DFT results

Within HSE06 (partly with r2SCAN force constants) + T-matrix and Boltzmann transport, tantalum in an interstitial position (Ta_i) in gallium(III) arsenide (charge +2, 3 unpaired electrons, no free-carrier scattering, 1e20 defects/cm³) (remark: the same calculation in r2SCAN missed its lab check on dopants that give free carriers; the defect's scattering is probably a little low; leaves out scattering by the defect's spin or reorientation) is found to have a reduction of the lattice thermal conductivity at 300 K of 51 % and an added thermal resistivity at 300 K of 23 m K/kW.